r²SCAN+SOC run on Mg6RhBi2 (P-62m), (10-10) surface, 7.0 Å film finished: work function Φ = 3.69 eV
HSE06 run on (100)-oriented Mo1 Ta1 surface (#129), 9.6-Å-thick slab finished: work function Φ = 3.75 eV
BEEF-vdW run on (100)-oriented Mo1 Rh2 surface (#62), 7.1-Å-thick slab finished: work function Φ = 4.89 eV
vdW-DF3-opt2 run on Nb2 Pd1 S4 Se2 (#12), 2D slab, 1L finished: work function Φ = 5.58 eV
GGA-PBEsol run on Ba1 Cu1 Sr2, slab model of the (11-20) surface, roughly 9 angstroms thick, using the ordered phase's crystallographic axes, outermost barium atoms replaced by calcium finished: work function Φ = 2.72 eV
GGA-PBEsol run on (10-11)-oriented Ag6 Cu1 surface (#148), 14.2-Å-thick slab finished: work function Φ = 4.29 eV
GGA-PBEsol run on (100)-oriented Mo1 O3 Y1 surface (#62), 11.8-Å-thick slab (remark: not the ground state; doubtful) finished: work function Φ = 3.69 eV
HSE12s run on NbV2Ga2, (001) film, about 10 Å thick ({110} on the underlying tetragonal axes), with Ta for the outermost V (remark: doubtful: the cells may be in different spin or electronic states, so their differences needn't come from the stated change) finished: work function Φ = 3.61 eV
HISS run on (101)-oriented Co5 Nb1 Sc4 surface (#123), 12.1-Å-thick slab finished: work function Φ = 3.56 eV
HISS run on Sr2Cu3O5 (Cmmm), (100) surface, 5.8 Å film finished: work function Φ = 4.18 eV
GGA-PBEsol run on (100)-oriented Al1 O6 Ta2 surface (#136), 4.6-Å-thick slab finished: work function Φ = 3.98 eV
GGA-PBEsol run on Mg4NiCu (P4/mcc), (101) surface, 8.0 Å film finished: work function Φ = 3.74 eV
r²SCAN run on (110)-oriented Co3 Cu1 Pt4 surface (#123), 7.6-Å-thick slab finished: work function Φ = 5.08 eV
GGA-PBEsol run on PtGeSb (P21/c), (010) surface, 12.9 Å film finished: work function Φ = 4.70 eV
GGA-PBEsol run on (110)-oriented Ag8 Au1 surface (#139), 18.2-Å-thick slab finished: work function Φ = 4.43 eV
LDA run on Se1 Ta2 Te2, 2D slab finished: work function Φ = 5.02 eV
HSE06 run on (11-20)-oriented Ba1 Cu2 Si2 Sr1 surface (#164), 4.1-Å-thick slab (remark: doubtful) finished: work function Φ = 2.81 eV
LDA run on (10-10)-oriented In1 Pd2 Ti1 surface (#194), 11.4-Å-thick slab finished: work function Φ = 4.63 eV
HSE06 run on (100)-oriented Rh1 Ru5 Ta6 surface (#12), 12.5-Å-thick slab finished: work function Φ = 4.55 eV
BEEF-vdW run on (110)-oriented B1 scandium monoselenide surface, 9.5-Å-thick slab finished: work function Φ = 3.35 eV
r²SCAN run on LaCu2InGe (P4/nmm), (100) surface, 8.5 Å film finished: work function Φ = 3.94 eV
GGA-PBEsol run on (110)-oriented Ag1 Ca3 In2 surface (#123), 7.8-Å-thick slab finished: work function Φ = 3.34 eV
r²SCAN run on (100)-oriented Cu3 Pt1 surface (#139), 5.6-Å-thick slab finished: work function Φ = 4.87 eV
HSE06 run on Cu1 Fe1 Sb1, slab model of the (11-20) surface, ~8 Å thick, outermost Cu replaced by Pd (remark: doubtful) finished: work function Φ = 4.56 eV